Task: estimate the r2SCAN on HSE06 geometries result for a defect pair of hafnium-site tungsten and the oxygen self-interstitial (W_Hf–O_i) in monoclinic HfO2 (charge +1, spin 1/2, about C1 symmetry, nucleus: O with 1 O at 2.03 Å and 3 Hf at 2.09 to 2.19 Å, 2.03 Å from the atom with the most spin) (remark: this charge is never the stable one; in a test radical the isotropic part was over 25% off the all-electron value).
Answer: isotropic part of the ¹⁷O hyperfine tensor -68.6 MHz and A_dip(¹⁷O) (A∥ = A_iso + 2A_dip) -66.7 MHz

Task: estimate the r2SCAN on HSE06 geometries result for zirconium-site silver (AgZr) in baddeleyite (ZrO2) (charge 0, spin 1/2, about C1 symmetry, nucleus: O with 3 Zr at 2.08 to 2.18 Å and 1 O at 2.36 Å, 2.36 Å from the atom with the most spin) (remark: a lower, rearranged state exists; in a test radical the isotropic part was over 25% off the all-electron value).
Answer: isotropic part of the ¹⁷O hyperfine tensor -44.1 MHz and A_dip(¹⁷O) (A∥ = A_iso + 2A_dip) -33.0 MHz

Q: What does HSE06 hybrid DFT give for a defect pair of zirconium-site aluminum and hafnium-site tantalum (AlZr–TaHf) in ordered Hf0.5Zr0.5O2 (Pc, #7) (polar orthorhombic phase, Hf and Zr in alternate (001) planes, charge -1, spin 1/2, about C1 symmetry, nucleus: O with 1 Ta at 2.01 Å, 1 Zr at 2.14 Å and 1 Hf at 2.16 Å, 2.01 Å from the atom with the most spin)?
A: The isotropic part of the ¹⁷O hyperfine tensor is 3.60 MHz, the A_dip(¹⁷O) (A∥ = A_iso + 2A_dip) is -2.79 MHz, the CQ(¹⁷O) is 1.89 MHz, the EFG asymmetry (Vxx − Vyy)/Vzz is 0.88 and the Voronoi atomic spin population ρ is 0.028 electrons.

Q: What does DD-PBE0 on HSE06 geometries give for a defect pair of aluminum-site magnesium and a vacancy on the oxygen sublattice (MgAl–VO) in theta-Al2O3 (charge 0, spin 1/2, on the O site with 3 Al at a mean 1.83 Å and the Al site with 6 O at a mean 1.93 Å, about C1 symmetry, nucleus: O with 3 Al at 1.77 to 1.85 Å, 3.42 Å from the atom with the most spin) (remark: this charge is never the stable one)?
A: The isotropic part of the ¹⁷O hyperfine tensor is -16.8 MHz, the A_dip(¹⁷O) (A∥ = A_iso + 2A_dip) is -2.80 MHz, the CQ(¹⁷O) is 4.28 MHz and the Voronoi atomic spin population ρ is 0.026 electrons.